First-principles data

Crystal	Symmetry	System	Method	Remark	Result
thallium lead iodide	Cmcm	+3.6% biaxial strain in the (001) plane	LAK	-	orientationally averaged effective hole mass (harmonic average) 0.828 m₀
Ni5Sn2	P4/mmm	-	optB86b-vdW	-	average volume per atom 14.1 Å³ per atom
Nb3S4Se2	P3m1	-	rev-vdW-DF2	-	average volume per atom 20.7 Å³ per atom
WC-type molybdenum mononitride	-	-	r2SCAN+SOC	-	N(E) within ~0.2 eV of E_F 0.538 states/eV per atom
Al5InP2As4	P3m1	+1% uniaxial strain along [1-100]	r²SCAN	-	average volume per atom 23.0 Å³ per atom
Ni4Au5	I4/mmm	-	GGA-PBEsol	doubtful	spin polarization around the Fermi energy -49.09 %
BaMn2Pb2	I4/mmm	-	PET-OMat-S (machine-learned potential)	-	enthalpy of formation 0.04 eV atom⁻¹
IrPtNi2Al4	R-3m	-	MS-PBEl	-	average volume per atom 13.0 Å³ per atom
Zr2IrRu3	R-3m	+1.5% biaxial strain in the (0001) plane	LDA	doubtful: the average over energy may be far from the value at the Fermi level itself, and can even change the other way	N(E) within ~0.2 eV of E_F 1.187 states/eV per atom
Mo3Ru2Ni	P-6m2	-	GGA-PBEsol	-	frequency of the lowest Γ-point optical mode (negative values denote imaginary frequencies) 68.95 cm⁻¹
Mg5Hg3	Cmmm	-	HSE	-	N(E) within ~0.2 eV of E_F 0.298 states/eV per atom
Cd2Sn2PSb3	C2	-2.4% biaxial strain in the (001) plane	r²SCAN	-	longest Sn–neighbour distance in the first coordination sphere 2.834 Å; strain perpendicular to the (001) plane 2.312 %
Fe4Pt4Ni	I4/mmm	at 4 GPa	PET-OMat-S (machine-learned potential)	-	average volume per atom 12.7 Å³ per atom
SrZnGe2O6	R-3	-	DD-r2SCANH	-	calculated minimum direct band gap 6.705 eV
U2Pt2Sn	P4/mbm	+3% shear strain between [100] and [001]	GGA-PBEsol	-	N(E) within ~0.2 eV of E_F 2.694 states/eV per atom; spin polarization around the Fermi energy 74.85 %; largest local spin magnetic moment μ_spin 1.620 μ_B; E(ε) − E(0) 2.293 meV/atom; shearing stress (τ) 1.173 GPa
Ba2Y2O5	P2_1/c	-	GGA-PBEsol	-	imaginary part of the refractive index at 589 nm 0.000
In5Ga3Te8	P3m1	-	PET-OMAD-S+D3(BJ) (machine-learned potential)	-	enthalpy of formation -0.21 eV atom⁻¹
SrBiSbB2O7	R3	-	SCAN	doubtful: it includes the strain energy of another functional's geometry	enthalpy of formation -2.24 eV atom⁻¹
Ta2TiSi3C6	P3m1	+3% biaxial strain in the (11-20) plane	LAK	doubtful: the average over energy may be far from the value at the Fermi level itself, and can even change the other way	N(E) within ~0.4 eV of E_F 0.280 states/eV per atom
BiSF	P6_3mc	-	rev-vdW-DF2	-	calculated bandgap energy 1.66 eV
Heusler MnFe2Si	-	+2% biaxial strain in the (001) plane, other dimensions held	r²SCAN	-	N(E) within ~0.2 eV of E_F 0.956 states/eV per atom; ⟨v_F⟩ 3.052 10⁵ m/s; spin polarization around the Fermi energy -45.71 %; largest local spin magnetic moment μ_spin 2.722 μ_B
BaCaO2	P4/nmm	-	r²SCAN	-	average volume per atom 18.7 Å³ per atom
gallium niobate	C2/m	-	GGA-PBEsol	doubtful	orientationally averaged effective hole mass (harmonic average) 2.394 m₀
Ti2SnSe6	P-31m	on the lattice of Hf2SnSe6	rev-vdW-DF2	-	bulk modulus B_0 16 GPa